DFT results

Task: estimate the optB88-vdW//r2SCAN+rVV10 result for bis(ethylcyclopentadienyl)ruthenium adsorbed on a full inhibitor layer of octylphosphonic acid (bound by OctPO3H2 + OH* → PC8H18O3* + H2O; 0.7 per nm²) on methyl-functionalized amorphous SiO₂ (model of SiOCH) with 2.8 Si-CH₃/nm² and 1.4 OH/nm² (1.45 nm² of surface per supercell) (remark: not checked against measurements; one patch of a glass that a learned potential made; the slab may have a lower form).
Answer: energy change on adsorption of the intact molecule (negative if bound) -1.20 eV

Task: estimate the transition-state theory on optB88-vdW//r2SCAN+rVV10 result for the reaction O-[C5H13O2Si]* + HfCl4 → O-HfCl3* + [C5H13O2Si]Cl at a full inhibitor layer of trimethoxy(propyl)silane (bound by Si(nPr)(OMe)3 + H* → SiC5H13O2* + CH4O; 1.6 per nm²), less one molecule per cell, on amorphous Ta₂O₅ film surface with an areal OH density of 4.7/nm² (cell footprint 1.27 nm², gas pressure set to 10 Pa) (remark: not checked against measurements; one patch of a glass that a learned potential made; the slab has a lower form; with estimated vibrations).
Answer: log k (base 10, k in s⁻¹) for the surface reaction from the adsorbed state at 250 °C -11.2

Task: estimate the harmonic transition-state theory on RPBE//rev-vdW-DF2 result for the reaction Ru(cyclo[CCHCHCHCHCH])(chd)* → Ru(chd)* + cyclo[CCHCHCHCHCH]* on Ru(0001) precovered with 7.5 CO per nm² (1.59 nm² cell, chd: 1,3-cyclohexadiene).
Answer: decadic logarithm of the forward rate coefficient in s⁻¹ at 200 °C 3.0, decadic logarithm of the forward rate coefficient in s⁻¹ at 300 °C 4.7, decadic logarithm of the forward rate coefficient in s⁻¹ at 400 °C 5.9 and log10 k_b (s⁻¹ per site, unit coverages) at 300 °C 6.0

Task: estimate the RPBE result for the interface between two C11b WSi₂(110) slabs with an interlayer of 7.1 F atoms per nm² (layers listed bottom to top, close-packed directions aligned) (remark: the same calculation in r2SCAN missed its lab check; an idealized interface; the parted faces rebuild; a lower structure may exist).
Answer: separation energy per unit area at the weakest plane 0.98 J m-2

Task: estimate the transition-state theory on RPBE//r2SCAN+rVV10 result for the etch step (*O)2(*SiCl)SiCl + HCl(g) → (*O)2SiCl2 + *SiHCl (HCl breaking the Si-Si dimer bond; O inserted in two of its back bonds) on Si(100)-(2×1), with one Cl on each dimer atom (1.18 nm² cell) (remark: r2SCAN+rVV10 missed its lab check on barriers).
Answer: log10 of the gas-surface reaction rate per open site in s⁻¹ at 1 Torr and 25 °C, gas phase as the initial state -36.3, log10 of the gas-surface reaction rate per open site in s⁻¹ at 1 Torr and 250 °C, gas phase as the initial state -19.5 and log10 of the gas-surface reaction rate per open site in s⁻¹ at 1 Torr and 600 °C, gas phase as the initial state -10.5

Q: What does r2SCAN with semicore states give for a Ga atom (bonded to 4 O at 1.84 to 1.90 Å) (the lower in coupling of 2 such) in amorphous In-Ga-Zn oxide (In:Ga:Zn = 4:2:3) (defect-free, quenched sample 1) (remark: such values missed their lab check; a learned potential made the glass)?
A: The ⁷¹Ga quadrupole coupling constant (C_Q) is -15.9 MHz.

Q: What does r2SCAN+rVV10 give for the band of the antisymmetric deformation of SiH3 bonded to Si (2 modes per cell) at the reacting site after the step Si2H6(g) → Si2H5* + H* (at neighbouring atoms of two dimers in one row (bare Ge and bare Ge)) on bare Ge(001)-2×1 (computational cell 2.6 nm² in area) (remark: not checked against measurements; this method's intensities are noisy on Si and Ge, and weak ones by twofold or more; the product may have lower forms)?
A: The IR band intensity per simulation cell (electric field along the surface normal) is 50 km/mol.

Task: estimate the r2SCAN on HSE06 geometries result for the V_Zn–V_Zn pair in monoclinic ZnGaInO₄ (P2/m) (Ga and Zn ordered in rows, charge -1, spin 1/2, about C1 symmetry, nucleus: In with 6 O at 2.08 to 2.27 Å, 2.27 Å from the atom with the most spin) (remark: the isotropic part lacks core polarization).
Answer: indium-115 isotropic HFC constant -61.2 MHz and b(¹¹⁵In) (A∥ = a + 2b) 2.02 MHz

Task: estimate the transition-state theory on RPBE//r2SCAN+rVV10 result for the etch step *MoOF3 + *F → MoOF4(g) (the Mo is an adatom, and takes F from the terrace) on Mo(110) with a terrace F density of 8.0 per nm² (periodic surface cell, 1.12 nm² in area) (remark: not checked against measurements; a higher saddle may lie on the way; the products lie above the transition state; the reference surface isn't in its lowest form).
Answer: base-10 logarithm of the rate constant over the barrier, in s⁻¹, at 25 °C -4.8, base-10 logarithm of the rate constant over the barrier, in s⁻¹, at 250 °C 2.5 and base-10 logarithm of the rate constant over the barrier, in s⁻¹, at 600 °C 6.4

Q: What does rev-vdW-DF2 on r2SCAN+rVV10 geometries give for the reaction Hf-O + HCl → Hf-Cl + H-O of one molecule with one Hf-O bond in HfO₂ glass (at one representative 2.12 Å Hf–O bond, attacked Hf coordinated by 7 O, leaving O by 4 Hf at 97°, 103° and 104° to that bond) (remark: the same calculation in r2SCAN+rVV10 missed its lab check on reaction energies; a learned potential made the glass; other bonds change too; the search is unsure in glasses with a metal; the molecule falls apart with no barrier; the attacked bond doesn't fully break; includes a lasting rearrangement of the glass)?
A: The ΔE_rxn (vs. free molecule + empty glass, negative = favourable) is 2.03 eV.

Task: estimate the detailed balance with unit sticking on optB88-vdW//rev-vdW-DF2 result for adsorbed cyclo[CH₂CH₂CH₂CH₂CH₂] on the Si-terminated NiSi₂(111) surface (remark: the same calculation in rev-vdW-DF2 missed its lab check on binding energies).
Answer: log10 of the rate constant for desorption in s⁻¹ at 200 °C 11.0, log10 of the rate constant for desorption in s⁻¹ at 300 °C 11.7 and log10 of the rate constant for desorption in s⁻¹ at 400 °C 12.2

Task: estimate the ωB97M-V//ωB97X-D3(BJ) result for TaOF⁺ formation from gaseous TaOF₂⁺ by neutral loss of F (remark: not checked against measurements).
Answer: ΔE_diss(0 K) 5.87 eV

Task: estimate the PBE0-D3(BJ)/SMD//B3LYP-D4 result for Si–O bond scission by HF(aq) in the SiF₃-OB(OH)₂ cluster model of borosilicate glass (extra explicit waters: 3, etchant: 1 M, mechanism: associative) (remark: this method missed its lab check; the change with temperature is unreliable).
Answer: per-bond log10 TST rate (rate in s⁻¹) for 1 M etchant at T = 80 °C 6.5

Task: estimate the r2SCAN+rVV10//rev-vdW-DF2 result for the surface reaction Al(CH₃)₂* + Ti(CH₃)Cl₃* → Al(CH₃)₂Cl* + Ti(CH₃)Cl₂* on the Al-terminated γ-TiAl(110) surface (remark: this method puts whole depositions too far uphill; the energy of spin polarization is rev-vdW-DF2's; the slab's lower magnetic state isn't used).
Answer: Δ_rE for separately adsorbed species 0.08 eV

Q: What does r2SCAN+rVV10 give for the band of the skeletal bend at Ti bonded to two F and four O (mixed with the symmetric Ti-F stretch of F bonded to two Ti; motion of the slab's own bonds; 3 modes per cell) on fluorinated rutile TiO2(110), with 5.2 terminal F and 5.2 bridging F per nm² (1.1 nm² cell) (remark: one of several forms of this termination; less sure, as it couples to atoms that were held)?
A: The relative contribution of the named vibration to the band is 49 %.

Task: estimate the PBE0-D3(BJ) on r2SCAN+rVV10 geometries result for the reaction Si-C + H2O → Si-OH + H-C of one molecule with one Si-C bond in hydrogenated amorphous silicon carbonitride (a-SiCN:H, 39 at.% H, Si₃₆N₂₂C₂₈H₅₄ cell) (for a single 1.89 Å bond selected for a low-lying final state, target Si attached to 1 H, 1 N and 2 C, leaving C to 1 H and 3 Si at 90°, 110° and 146° to the bond) (remark: the same calculation in r2SCAN+rVV10 missed its lab check on reaction energies; the glass is a bond-switching model).
Answer: ΔE_rxn (vs. free molecule + empty glass, negative = favourable) -2.03 eV